Computed values

formula, symmetry, case, method, remark, result
Pd5Co, P-6m2, +1.6% (0001) biaxial strain, EAM (force field), -, strain energy per atom 7.013 meV per atom; average in-plane stress (σxx + σyy)/2 (tensile > 0) 4.662 GPa
Bi2CN2O2, P-3m1, +2.4% (10-10) biaxial strain, r2SCAN, -, strain energy per atom 7.836 meV per atom; average in-plane stress (σxx + σyy)/2 (tensile > 0) 3.457 GPa
Ga2NSb, P3m1, shear strain of +1.5% between the [1-100] and [0001] directions, PBEsol, doubtful, strain energy per atom 0.128 meV per atom
2H-GeC, -, "-2.25% (0001) biaxial strain, out-of-plane dimension fixed", LDA, -, strain energy per atom 21.04 meV per atom; average in-plane stress (σxx + σyy)/2 (tensile > 0) -13.24 GPa
ZrHf3O8, I-42m, -2% (001) biaxial strain, r2SCAN, -, strain energy per atom 17.30 meV per atom; average in-plane stress (σxx + σyy)/2 (tensile > 0) -12.77 GPa
CuAuPd6, P4/mmm, "+2.4% strain along [001], no Poisson relaxation", MACE-MPA-0 (machine-learned potential), -, strain energy per atom 4.808 meV per atom; axial stress under uniaxial loading (tensile positive) 4.086 GPa
Sc6Ru4FeCo, P4/mmm, +3% uniaxial strain along [100], CHGNet 0.3.0 (machine-learned potential), -, strain energy per atom 2.360 meV per atom; axial stress under uniaxial loading (tensile positive) 1.564 GPa
Cd6S2SeTe3, P3m1, "-2.4% (10-10) biaxial strain, out-of-plane dimension fixed", Stillinger-Weber (force field), -, strain energy per atom 12.80 meV per atom; average in-plane stress (σxx + σyy)/2 (tensile > 0) -3.000 GPa
Pb2Sn4STe5, P3m1, "+3% strain along [11-20], no Poisson relaxation", mBEEF, -, strain energy per atom 3.591 meV per atom; axial stress under uniaxial loading (tensile positive) 1.706 GPa
HfTiGe2O8, I-4, "+1.6% biaxial strain in the (001) plane, other dimensions held", rSCAN, -, strain energy per atom 9.334 meV per atom; average in-plane stress (σxx + σyy)/2 (tensile > 0) 9.727 GPa
chalcopyrite SnCdAs2, I-42d, "+1.5% (110) biaxial strain, out-of-plane dimension fixed", r2SCAN, -, strain energy per atom 4.665 meV per atom; average in-plane stress (σxx + σyy)/2 (tensile > 0) 1.831 GPa
Sr2Cu2Al, R-3m, "+2.4% biaxial strain in the (0001) plane, other dimensions held", PET-OMat-S (machine-learned potential), -, strain energy per atom 10.44 meV per atom; average in-plane stress (σxx + σyy)/2 (tensile > 0) 2.187 GPa
Cu4AuRh, Pmmm, -3% (001) biaxial strain, PET-OMAD-S (machine-learned potential), -, strain energy per atom 13.90 meV per atom; average in-plane stress (σxx + σyy)/2 (tensile > 0) -5.851 GPa
Bi2Ca5O2, P4/mmm, +1.2% (001) biaxial strain, PET-MAD-S 1.6 (machine-learned potential), -, strain energy per atom 2.727 meV per atom; average in-plane stress (σxx + σyy)/2 (tensile > 0) 1.471 GPa
CuGePS, R3m, shear strain of +4.5% between the [0001] and [1-100] directions, PET-OMAD-S (machine-learned potential), -, strain energy per atom 3.909 meV per atom; τ_shear 1.481 GPa
GdYP2, R-3m, +2.4% biaxial strain in the (0001) plane, PET-OMat-S (machine-learned potential), -, strain energy per atom 11.50 meV per atom; average in-plane stress (σxx + σyy)/2 (tensile > 0) 3.244 GPa